Calculated properties

| crystal | space group | method | E_form [eV/atom] |
|---|---|---|---|
| Ca6WMoO12 | R3 | r2SCAN meta-GGA | -2.98 |